DFT results

Formula, Method, Interatomic distance between the central zinc atom and the chlorine atom of the ligand [Å], Interatomic distance between the central zinc atom and the phosphorus atom of the ligand [Å], IAO charge on the central Zn [e], Bader charge of the central Zn atom [e]
gaseous ZnCl2(PH3), PBE0-D3(BJ), 2.124, 2.514, 1.34, 1.06